First-principles data

formula & symmetry & system & theory & remark & result \\
\hline
V$_2$NbTaO$_{10}$ & Pm & - & PBEsol & doubtful & average electron effective mass 1.65 m_e \\
Ag$_2$NaPS$_4$ & I$\bar{4}$2m & uniaxially strained by -2.4% along [001] & MACE-MPA-0 (machine-learned potential) & - & volume per atom 22.8 Å³/atom \\
CuZnO2 & P-4m2 & - & MACE-MPA-0 (machine-learned potential) & - & C$_{11}$ 153.9 GPa; C$_{12}$ 67.29 GPa; C$_{13}$ 115.1 GPa; C$_{33}$ 153.4 GPa; C$_{44}$ 40.50 GPa \\
YAlN2 & R-3m & - & WC & - & harmonic average of the effective mass of holes over crystal directions 0.454 m_e \\